Simulation summary

With r2SCAN, we obtain for PoTe [P-3m1] a net moment of 0.0 μB/atom.

Calculations on YNiPb [Pnma] with r2SCAN yield a net moment of 0.0 μB/atom.

With PBEsol, we obtain for NaIrO$_3$ [Cmcm] a net moment of 0.0 μB/atom.

With r2SCAN, we obtain for Li$_{15}$Cu$_8$Al$_6$ [R-3m] a net moment of 0.0 μB/atom.